VCrCo6 (space group P-6m2) was studied in r²SCAN, where its bulk modulus equals 179 GPa.

Within r2SCAN+rVV10, tetragonal HgZn$_{4}$Se$_{5}$ (space group I$\bar{4}$) is found to have a bulk modulus of 65 GPa.

Within r²SCAN, Sr2Pb (space group Pnma) is found to have a bulk modulus of 25 GPa.

Within r²SCAN, tetragonal La$_{8}$Pt$_{17}$Sb$_{14}$ (space group I4cm) is found to have a bulk modulus of 116 GPa.